Simulation summary

We ran r2SCAN+rVV10//rev-vdW-DF2 on the Zr(C2H5)Cl3* → ZrCl3* + C2H5* step on Al-terminated D0₂₃ ZrAl3(110) (remark: the same calculation in rev-vdW-DF2 missed its lab check) and found that its activation barrier from the adsorbed reactant is 0.67 eV.
We ran RPBE//rev-vdW-DF2 on the reaction CH3CH2CH2CH2* → CH3CH2CH2CH* + H* on Rh(100) and found that its activation barrier from the adsorbed reactant is 0.25 eV.
When the reaction Al(CH3CH(CH2)CH3)2(Me-amd)* → Al(CH3CH(CH2)CH3)(Me-amd)* + CH3CH(CH2)CH3* on Al-terminated Ni2Al3(10-11) (Me-amd: N,N'-dimethylacetamidinate) is calculated with optB88-vdW//rev-vdW-DF2 (remark: the same calculation in rev-vdW-DF2 missed its lab check; the barrier may be too low, as DFT didn't follow the whole path), the activation barrier from the adsorbed reactant is 0.52 eV and the energy of the transition state relative to the gas-phase reactant is -2.02 eV.
When the reaction Ni(EtCp)2* → Ni(cyclo[C(CHCH3)CHCHCHCH])(EtCp)* + H* on Ni/Si-terminated NiSi(111) precovered with 2.6 Si per nm² (periodic surface cell of 1.54 square nanometres) is calculated with r2SCAN+rVV10//rev-vdW-DF2 (remark: the same calculation in rev-vdW-DF2 missed its lab check on clean surfaces' barriers), the activation barrier from the adsorbed reactant is 1.15 eV and the energy of the transition state relative to the gas-phase reactant is -0.61 eV.
We ran rev-vdW-DF2 on Hf(NH3)Br2(ads) → Hf(NH3)Br(ads) + Br(ads) on HfN(100) with mixed Hf/N termination (remark: this method missed its lab check; the top lies below the separated reactants or products) and found that its activation barrier from the adsorbed reactant is 0.70 eV.
When the reaction CH3CH2OH* → CH3CHOH* + H* on Ru(0001) precovered with 9.8 O per nm² (1.02 nm² cell) is calculated with RPBE//rev-vdW-DF2 (remark: the barrier may be too high, as the path starts above the reactants' lowest state), the activation barrier from the adsorbed reactant is 1.39 eV, the reverse activation barrier from the separately adsorbed products is 0.28 eV and the energy of the transition state less that on the clean surface, both relative to the gas is 0.37 eV.
We ran r2SCAN+rVV10//rev-vdW-DF2 on the surface reaction TiBr4(ad) → TiBr3(ad) + Br(ad) on the Si termination of C54-TiSi2(111) in the presence of 17.6 preadsorbed H atoms per nm² (periodic surface cell of 1.36 square nanometres) (remark: the same calculation in rev-vdW-DF2 missed its lab check on clean surfaces' barriers; the surface itself rearranges; an adsorbed state may be short-lived; the layer has a lower arrangement that the search missed; the search may have missed a lower arrangement of the layer; may include a further rebuilding of the surface) and found that its activation barrier from the adsorbed reactant is 0.72 eV.
When the reaction Ir(Me-amd)(CO)2* → Ir(Me-amd)(CO)* + CO* on Ir(111) precovered with 5.0 C2H5 per nm² (1.61 nm² cell, Me-amd: N,N'-dimethylacetamidinate) is calculated with r2SCAN+rVV10//rev-vdW-DF2 (remark: the same calculation in rev-vdW-DF2 missed its lab check on clean surfaces' barriers), the activation barrier from the adsorbed reactant is 0.34 eV, the energy of the transition state relative to the gas-phase reactant is -1.63 eV and the energy of the transition state less that on the clean surface, both relative to the gas is 2.37 eV.
When SiH2Cl2(ads) → SiHCl2(ads) + H(ads) on iPr-dad-precovered (0.6 nm⁻²) Co/Si-terminated CoSi(100) (1.56 nm² cell, iPr-dad: 1,4-diisopropyl-1,4-diazabutadiene) is calculated with r2SCAN+rVV10//rev-vdW-DF2 (remark: the same calculation in rev-vdW-DF2 missed its lab check on clean surfaces' barriers; the energy of spin polarization is rev-vdW-DF2's; an adsorbed state may be short-lived; the slab's lower magnetic state isn't used), the activation barrier from the adsorbed reactant is 0.32 eV.
We ran rev-vdW-DF2 on AlClI(a) → AlCl(a) + I(a) on the Al-terminated (100) face of NiAl (remark: this method missed its lab check; the saddle is mainly another motion than the bond's breaking) and found that its activation barrier from the adsorbed reactant is 0.02 eV.
We ran r2SCAN+rVV10//rev-vdW-DF2 on the decomposition of surface-bound CH2CCH2O to surface-bound CHCCH2O and hydrogen adatom on Co(0001) (remark: the same calculation in rev-vdW-DF2 missed its lab check) and found that its activation barrier from the adsorbed reactant is 0.42 eV.
When the reaction (CH3)2NNH2* → N(CH3)2* + NH2* on Mo(110) precovered with 10.7 F per nm² (1.12 nm² cell) is calculated with r2SCAN+rVV10//rev-vdW-DF2 (remark: the same calculation in rev-vdW-DF2 missed its lab check on clean surfaces' barriers; the layer rearranges into a higher form than its reference, and a lower one may exist; the layer has a lower arrangement that the search missed), the activation barrier from the adsorbed reactant is 0.64 eV.
We ran RPBE//rev-vdW-DF2 on the reaction CoCp(CO)2* → Co(CO)2* + (Cp)* on Si-terminated CoSi2(111) precovered with 6.1 Co per nm² (periodic surface cell of 1.49 square nanometres) (remark: an adsorbed state may be short-lived; it may split as it lands; DFT didn't follow the whole path) and found that its activation barrier from the adsorbed reactant is 0.75 eV.
When CH3Br(ads) → CH3(ads) + Br(ads) on tetragonal MoSi2(110) (Mo/Si termination) is calculated with RPBE//rev-vdW-DF2, the activation barrier from the adsorbed reactant is 0.95 eV and the energy of the transition state relative to the gas-phase reactant is 0.75 eV.
When the reaction SiH3N(C(CH3)(NCH(CH3)2))(CH(CH3)2)* → iPr-amd* + SiH3* on Ni-terminated δ-Ni2Si(100) (axes b < a < c) (iPr-amd: N,N'-diisopropylacetamidinate) is calculated with optB88-vdW//rev-vdW-DF2 (remark: the same calculation in rev-vdW-DF2 missed its lab check; a lower, chelated state may have been missed; it probably has a faster way to split), the activation barrier from the adsorbed reactant is 1.08 eV.
When CH3I(ads) → CH3(ads) + I(ads) on Al/Cu-terminated θ-CuAl2(101) is calculated with r2SCAN+rVV10//rev-vdW-DF2 (remark: the same calculation in rev-vdW-DF2 missed its lab check), the activation barrier from the adsorbed reactant is 0.58 eV and the energy of the transition state relative to the gas-phase reactant is 0.15 eV.
We ran r2SCAN+rVV10//rev-vdW-DF2 on the reaction RhF6* → RhF5* + F* on Si-terminated MnP-type RhSi(011) (axes b < a < c) precovered with 20.2 Rh per nm² (1.58 nm² cell) (remark: the same calculation in rev-vdW-DF2 missed its lab check on clean surfaces' barriers; an adsorbed state may be short-lived) and found that its activation barrier from the adsorbed reactant is 0.27 eV.
When the decomposition of surface-bound CH2C(O)CCHCHC to surface-bound CHC(O)CCHCHC and hydrogen adatom on Pt(111) is calculated with rev-vdW-DF2 (remark: this method missed its lab check), the activation barrier from the adsorbed reactant is 0.66 eV.
When the reaction Si3H8* → SiH3SiHSiH3* + H* on Si-terminated PtSi(011) (axes b < a < c) precovered with 6.3 Cl per nm² (1.58 nm² cell) is calculated with optB88-vdW//rev-vdW-DF2 (remark: the same calculation in rev-vdW-DF2 missed its lab check on clean surfaces' barriers; the surface itself rearranges), the activation barrier from the adsorbed reactant is 0.87 eV, the reverse activation barrier from the separately adsorbed products is 0.60 eV and the energy of the transition state relative to the gas-phase reactant is 0.35 eV.
We ran RPBE//rev-vdW-DF2 on the reaction C2H4* → CH2CH* + H* on Al/Ru-terminated RuAl(110) and found that its activation barrier from the adsorbed reactant is 0.31 eV and its energy of the transition state relative to the gas-phase reactant is -0.33 eV.
When the reaction cyclo[C(CH3)(SiH3)CHCHCHCH]* → (MeCp)* + SiH3* on Si-terminated ZrSi2(021) (axes c < a < b) is calculated with optB88-vdW//rev-vdW-DF2 (remark: the same calculation in rev-vdW-DF2 missed its lab check), the activation barrier from the adsorbed reactant is 0.62 eV and the energy of the transition state relative to the gas-phase reactant is -0.56 eV.
When SiClOCH3* → SiOCH3* + Cl* on Si-terminated HfSi(210) (b < c < a) is calculated with rev-vdW-DF2 (remark: this method missed its lab check), the activation barrier from the adsorbed reactant is 0.06 eV.
When the reaction SiHCl3* → SiHCl2* + Cl* on Si-terminated NbSi2(10-12) precovered with 3.9 N(CH3)2 per nm² (1.53 nm² cell) is calculated with RPBE//rev-vdW-DF2 (remark: the barrier may be too low, as DFT didn't follow the whole path; the reactant is unbound in this method, so this means little), the activation barrier from the adsorbed reactant is 2.02 eV.
We ran rev-vdW-DF2 on the dissociation of Ti(CH3)Cl3* into TiCl3* and CH3* on the Al-terminated Al3Ti(110) slab precovered by C2H5 at 5.7 per nm² (periodic surface cell of 1.4 square nanometres) (remark: this method missed its lab check on clean surfaces' barriers; an adsorbed state may be short-lived; the program warned about an electronic state; the layer rearranges into a higher form than its reference, and a lower one may exist; a lower path may have been missed; only an estimate, as no saddle converged) and found that its activation barrier from the adsorbed reactant is 1.97 eV.